Calculated properties

| Compound | Symmetry | Case | Method | Result |
|---|---|---|---|---|
| Ge3S5Se | R3 | - | r2SCAN+D3(BJ) | direction-averaged hole mass m_h (harmonic mean) 0.483 m_e |
| Al4SSb4Zn | R3m | +1.12% shear deformation between [0001] and [1-100] | DFT-PBEsol | min. optical phonon freq. at Γ (imag. as negative) 36.51 1/cm |